DFT results

Calculations on the band of the C-H stretch of CH3 bonded to three Ru (one mode per cell) at the reacting site after the step AlMe2(OiPr) → AlMe(OiPr)* + Me* on uncovered (0001) face of ruthenium (simulation cell of 1.0 nm²) with rev-vdW-DF2 (remark: the product may have lower forms) yield a mean length of the stretching bonds of 1.125 Å. Calculations on the band of the C-H stretch of CH2 bonded to two C (the lower in wavenumber of 2 such; one mode per cell) at the reacting site after the step Ru(chd)(CO)3 → Ru(chd)(CO)2* + CO (chd = 1,3-cyclohexadiene) on (0001) surface of β-Si3N4 bearing 6.0 NH2 and 6.0 NH per square nanometer (simulation cell of 1.5 nm²) with r2SCAN+rVV10 (remark: the product may have lower forms) yield a mean length of the stretching bonds of 1.101 Å and a Cartesian force constant between the bond's two atoms (along the bond) of 27.5 eV/Å². Calculations on the band of the Si-O stretch of O bonded to Ga and Si (mixed with the scissor of SiH2 bonded to two O; one mode per cell) at the reacting site after the step O-SiH3* + H2O → O-SiH2(OH)* + H2 (earlier: SiH3(NiPr2) binds at O-H and loses NiPr2 as HNiPr2) on amorphous InGaZnO4 with 6.9 OH per nm² (1.2 nm² cell) with r2SCAN+rVV10 (remark: one small patch, and a learned potential made the glass; the product may have lower forms) yield a mean length of the stretching bonds of 1.618 Å, a Cartesian force constant between the bond's two atoms (along the bond) of 28.3 eV/Å² and a share of the named motion in the band of 50 %. Calculations on the band of the antisymmetric Hf-Cl stretch of Cl bonded to Hf (one mode per cell) at the reacting site before the step O-HfCl3* + MeOH → O-HfCl2(OMe)* + HCl (earlier: HfCl4 binds at O-H and loses Cl as HCl) on (101)-oriented alpha-cristobalite SiO2 with 4.9 Q3 Si-OH surface sites per nm² (simulation cell of 1.6 nm²) with rev-vdW-DF2 yield a mean length of the stretching bonds of 2.373 Å.